optB88-vdW//rev-vdW-DF2 predicts that the reaction Ru(CH2CHCHCH2)(PhEt)* → Ru(cyclo[C(CHCH3)CHCHCHCHCH])(CH2CHCHCH2)* + H* on Ru(0001) precovered with 7.5 H per nm² (1.59 nm² cell, PhEt: ethylbenzene) (remark: the same calculation in rev-vdW-DF2 missed its lab check on clean surfaces' barriers; a bond is so stretched that an adsorbate may be little more than its pieces) has a reaction barrier measured from the adsorbed reactant of 0.55 eV. optB88-vdW//rev-vdW-DF2 predicts that the reaction ScCp3* → ScCp2* + (Cp)* on Al/Sc-terminated Al3Sc(111) precovered with 15.3 Al per nm² (2.03 nm² cell) (remark: the same calculation in rev-vdW-DF2 missed its lab check on clean surfaces' barriers; the surface itself rearranges; the layer rearranges into a higher form than its reference, and a lower one may exist; only an estimate, as no saddle converged) has a reaction barrier measured from the adsorbed reactant of 0.60 eV and a transition-state energy referenced to the vapour-phase reactant of -0.73 eV. RPBE//rev-vdW-DF2 predicts that SiH3CH3* → CH3* + SiH3* on CH2CHCH2-precovered (3.4 nm⁻²) Co/Si-terminated CoSi(100) (slab cell with a surface area of 1.17 nm²) (remark: the layer rearranges into a higher form than its reference, and a lower one may exist; the reactant is unbound in this method, so this means little) has a reaction barrier measured from the adsorbed reactant of 1.46 eV. optB88-vdW//rev-vdW-DF2 predicts that the surface reaction cyclo[C(CHCH2)CCHCHCH]* → cyclo[C(CHCH2)CCCHCH]* + H* over the Al-terminated (100) plane of NiAl (remark: the same calculation in rev-vdW-DF2 missed its lab check) has a reaction barrier measured from the adsorbed reactant of 1.26 eV. RPBE//rev-vdW-DF2 predicts that the reaction cyclo[CH2CH2CH2CHCHCH]* → chd* + H* on Si-terminated hexagonal MoSi2(10-11) (chd: 1,3-cyclohexadiene) has a reaction barrier measured from the adsorbed reactant of 1.17 eV. r²SCAN+rVV10//rev-vdW-DF2 gives the formation of CH3* and OH* from CH3OH* on molybdenum (110) precovered with CO at an areal density of 12.5 × 10¹⁴ cm⁻² (slab cell with a surface area of 1.12 nm²) (remark: the same calculation in rev-vdW-DF2 missed its lab check on clean surfaces' barriers) a reaction barrier measured from the adsorbed reactant of 1.26 eV, a transition-state energy relative to the separately adsorbed products of 2.39 eV, a transition-state energy referenced to the vapour-phase reactant of 0.33 eV and a transition-state energy relative to that on the clean surface, both referenced to the gas phase of 0.14 eV. rev-vdW-DF2 gives the reaction SiH3N(CH3)2* → N(CH3)2* + SiH3* on Ni-terminated δ-Ni2Si(100) (axes b < a < c) precovered with 2.9 CH2CHCH2 per nm² (slab cell with a surface area of 1.05 nm²) (remark: this method missed its lab check on clean surfaces' barriers; the layer rearranges into a higher form than its reference, and a lower one may exist; it may split as it lands; the barrier may be too high, as the path starts above the reactants' lowest state) a reaction barrier measured from the adsorbed reactant of 0.94 eV. RPBE//rev-vdW-DF2 gives the reaction Ti(CH3)Cl3* → Ti(CH2)Cl3* + H* on Al-terminated γ-TiAl(110) precovered with 8.8 Cl per nm² (slab cell with a surface area of 1.37 nm²) (remark: the surface itself rearranges; the layer rearranges into a lower form than its reference; an adsorbed state may be short-lived; the layer has a lower arrangement that the search missed; counts from the reactant's rearranged layer; the search may have missed a lower arrangement of the layer; may include a further rebuilding of the surface; the layer is metastable; the reactant is unbound in this method, so this means little) a reaction barrier measured from the adsorbed reactant of 2.01 eV. RPBE//rev-vdW-DF2 predicts that the reaction Al(dmap)(CH3)2* → Al(dmap)(CH3)* + CH3* on Al/Cu-terminated θ-CuAl2(101) (dmap: 1-dimethylamino-2-propoxide) (remark: the surface itself rearranges) has a reaction barrier measured from the adsorbed reactant of 0.66 eV and a transition-state energy referenced to the vapour-phase reactant of 0.47 eV. r²SCAN+rVV10//rev-vdW-DF2 gives cyclo[C(CH3)(SiH)CHCHCHCH]* → (MeCp)* + SiH* on the Si-terminated ZrSi2(021) surface (axes c < a < b) (remark: the same calculation in rev-vdW-DF2 missed its lab check) a reaction barrier measured from the adsorbed reactant of 0.39 eV. optB88-vdW//rev-vdW-DF2 predicts that the surface reaction SiH2Cl2(a) → SiH2Cl(a) + Cl(a) on the Si termination of Mo3Si(110) in the presence of 8.9 preadsorbed Si atoms per nm² (slab cell with a surface area of 1.35 nm²) (remark: the same calculation in rev-vdW-DF2 missed its lab check on clean surfaces' barriers) has a reaction barrier measured from the adsorbed reactant of 0.69 eV, a transition-state energy relative to the separately adsorbed products of 1.40 eV and a transition-state energy referenced to the vapour-phase reactant of 0.14 eV. rev-vdW-DF2 predicts that H2(a) → 2 H(a) over Rh(111) predosed with F to 11.9 atoms/nm² (slab cell with a surface area of 1.01 nm²) (remark: this method missed its lab check on clean surfaces' barriers; the saddle has no imaginary mode on a rigid slab; the saddle is mainly another motion than the bond's breaking) has a reaction barrier measured from the adsorbed reactant of 0.72 eV, a transition-state energy relative to the separately adsorbed products of 0.08 eV, a transition-state energy referenced to the vapour-phase reactant of 0.39 eV and a transition-state energy relative to that on the clean surface, both referenced to the gas phase of 0.84 eV. RPBE//rev-vdW-DF2 predicts that the reaction N(CH3)2* → CH3NCH2* + H* on Si-terminated MnP-type RhSi(011) (axes b < a < c) precovered with 12.6 Si per nm² (1.58 nm² cell) (remark: the surface itself rearranges; the search may have missed a lower arrangement of the layer; the barrier may be too low, as DFT didn't follow the whole path) has a reaction barrier measured from the adsorbed reactant of 0.83 eV, a transition-state energy relative to the separately adsorbed products of 0.83 eV and a transition-state energy relative to that on the clean surface, both referenced to the gas phase of 0.29 eV. optB88-vdW//rev-vdW-DF2 predicts that the elementary step Al(Me-amd)(CH3)2* → Al(CH3)2* + Me-amd* on the Al-terminated Ni2Al3(10-11) surface (Me-amd: N,N'-dimethylacetamidinate) (remark: the same calculation in rev-vdW-DF2 missed its lab check) has a reaction barrier measured from the adsorbed reactant of 0.62 eV and a transition-state energy referenced to the vapour-phase reactant of -1.80 eV. rev-vdW-DF2 predicts that the surface reaction Si2Cl6(ads) → SiCl2SiCl3(ads) + Cl(ads) on Ni/Si-terminated NiSi(111) initially covered with CH2CHCH2 at 1.7 per nm² (slab cell with a surface area of 1.16 nm²) (remark: this method missed its lab check on clean surfaces' barriers) has a reaction barrier measured from the adsorbed reactant of 0.66 eV, a transition-state energy referenced to the vapour-phase reactant of 0.04 eV and a transition-state energy relative to that on the clean surface, both referenced to the gas phase of 0.16 eV. RPBE//rev-vdW-DF2 gives bond scission in HfF4* yielding HfF3* + F* on Si-terminated HfSi(210) (axes chosen so that b < c < a) a reaction barrier measured from the adsorbed reactant of 0.47 eV and a transition-state energy referenced to the vapour-phase reactant of -0.59 eV. r²SCAN+rVV10//rev-vdW-DF2 gives IrCl(CO)3(ads) → Ir(CO)3(ads) + Cl(ads) on Ir(111) at an O precoverage of 7.8 nm⁻² (slab cell with a surface area of 1.03 nm²) (remark: the same calculation in rev-vdW-DF2 missed its lab check on clean surfaces' barriers) a reaction barrier measured from the adsorbed reactant of 0.83 eV, a transition-state energy referenced to the vapour-phase reactant of -1.69 eV and a transition-state energy relative to that on the clean surface, both referenced to the gas phase of 2.07 eV. optB88-vdW//rev-vdW-DF2 predicts that the reaction SiH2I2* → SiHI2* + H* on Ru/Si-terminated CsCl-type RuSi(110) precovered with 3.1 PF3 per nm² (0.97 nm² cell) (remark: the same calculation in rev-vdW-DF2 missed its lab check on clean surfaces' barriers; it may split as it lands) has a reaction barrier measured from the adsorbed reactant of 0.05 eV. optB88-vdW//rev-vdW-DF2 gives the SiH2Cl2* → SiH2Cl* + Cl* step on Si-terminated t-WSi2(112) at a CH3 precoverage of 4.8 nm⁻² (slab cell with a surface area of 1.24 nm²) (remark: the same calculation in rev-vdW-DF2 missed its lab check on clean surfaces' barriers; the barrier may be too high, as the path starts above the reactants' lowest state; the layer rearranges into a higher form than its reference, and a lower one may exist) a reaction barrier measured from the adsorbed reactant of 1.50 eV, a transition-state energy referenced to the vapour-phase reactant of 1.14 eV and a transition-state energy relative to that on the clean surface, both referenced to the gas phase of 1.11 eV. r²SCAN+rVV10//rev-vdW-DF2 predicts that the reaction TiBr4* → TiBr3* + Br* on Si-terminated C54-TiSi2(111) precovered with 5.9 I per nm² (1.36 nm² cell) (remark: the same calculation in rev-vdW-DF2 missed its lab check on clean surfaces' barriers; the layer has a lower arrangement that the search missed; the layer rearranges into a higher form than its reference, and a lower one may exist; only an estimate, as no saddle converged) has a reaction barrier measured from the adsorbed reactant of 0.30 eV. optB88-vdW//rev-vdW-DF2 predicts that the reaction H2* → 2 H* on Al/Co-terminated CoAl(110) precovered with 7.7 Cl per nm² (0.91 nm² cell) (remark: the same calculation in rev-vdW-DF2 missed its lab check on clean surfaces' barriers; it may split as it lands; the program warned about an electronic state) has a reaction barrier measured from the adsorbed reactant of 1.31 eV. r²SCAN+rVV10//rev-vdW-DF2 predicts that the formation of SiBrN(CH3)2* and Br* from adsorbed SiBr2N(CH3)2 on (010)-oriented ScSi with Sc/Si surface termination (Miller indices for c < a < b) (remark: the same calculation in rev-vdW-DF2 missed its lab check; a reactant or product has no intact minimum; further bonds break past the saddle) has a reaction barrier measured from the adsorbed reactant of 0.17 eV. r²SCAN+rVV10//rev-vdW-DF2 predicts that the reaction Si(CH3)3(OCH(CH2N(CH3)2)(CH3))* → dmap* + Si(CH3)3* on Ni(111) (dmap: 1-dimethylamino-2-propoxide) (remark: the same calculation in rev-vdW-DF2 missed its lab check) has a reaction barrier measured from the adsorbed reactant of 1.18 eV and a transition-state energy referenced to the vapour-phase reactant of -0.57 eV. rev-vdW-DF2 gives the reaction Co(EtCp)2* → Co(EtCp)* + (EtCp)* on Co(0001) (remark: this method missed its lab check; the path may rise further; only an estimate, as no saddle converged) a reaction barrier measured from the adsorbed reactant of 1.41 eV and a transition-state energy referenced to the vapour-phase reactant of -0.42 eV.